First-principles data

- HfRe2 in Fd-3m: r2SCAN density 17.83 g/cm³, cohesive energy 7.54 eV/atom, states at Fermi level 0.945 per eV per atom